With DFT-HSE06, we obtain for HgZn3SSe3 in #8 (+2.4% isotropic strain within the (001) plane) a calculated smallest direct gap of 1.571 eV.